Simulation summary

| Crystal | Case | Functional | Remark | Result |
|---|---|---|---|---|
| amorphous 1:3:2 indium-gallium-zinc oxide | O atom (bonded to 2 Ga and 2 Zn; 3.34 Å from the defect) at an O vacancy with one H 3.8 Å away (charge -1; as H on metal; the missing O was bonded to 3 Ga; the metals nearest to the vacant site are Ga at 1.4 Å, In at 2.1 Å, Zn at 2.4 Å, Ga at 3.3 Å and Ga at 3.4 Å) | LAK on r2SCAN geometries | such values missed their lab check; a learned potential made the glass; metals trap two of the electrons, and in HSE06 such forms are almost never as stable as charge +1 | oxygen-17 quadrupolar coupling C_Q 3.21 MHz |
| amorphous 1:4:1 indium-gallium-zinc oxide | O atom (bonded to 2 In, 1 Ga and 1 Zn; 2.73 Å from the defect) at an O vacancy holding one H (charge -1; as H on metal; the missing O was bonded to 1 In, 2 Ga and 1 Zn; nearest metals Zn at 2.1 Å, In at 2.2 Å, Ga at 2.2 Å, Ga at 2.8 Å and Zn at 3.1 Å) | r2SCAN meta-GGA | such values missed their lab check; a learned potential made the glass; it may ionize in a larger cell; metals trap two of the electrons, and in HSE06 such forms are almost never as stable as charge +1 | oxygen-17 quadrupolar coupling C_Q -2.00 MHz; asymmetry parameter η of the electric field gradient tensor 0.68 |
| underdense amorphous InGaZnO4 of density 5.24 g/cm³ | O atom (neighbours Ga at 1.81 Å (which has 4 O), In at 2.06 Å (5 O), In at 2.11 Å (6 O); 2.13 Å from the defect) at an O vacancy (charge +2; the missing O was bonded to 1 In, 1 Ga and 1 Zn; nearest metals Ga at 2.4 Å, In at 2.5 Å, Zn at 2.6 Å, Ga at 2.8 Å and Zn at 3.3 Å) | r2SCAN meta-GGA | such values missed their lab check; a learned potential made the glass | oxygen-17 quadrupolar coupling C_Q 5.27 MHz; asymmetry parameter η of the electric field gradient tensor 0.18 |
| amorphous In-Ga-Zn oxide (In:Ga:Zn = 2:1:3) | O atom (bonded to 1 In, 1 Ga and 2 Zn; 3.27 Å from the defect) at an O vacancy holding one H (charge +1; as H on metal; the missing O was bonded to 1 In, 1 Ga and 2 Zn; nearest metals Zn at 1.8 Å, Zn at 1.9 Å, In at 2.2 Å, Ga at 2.3 Å and Zn at 3.4 Å) | HSE06 on r2SCAN geometries | such values missed their lab check; a learned potential made the glass | oxygen-17 quadrupolar coupling C_Q 2.47 MHz |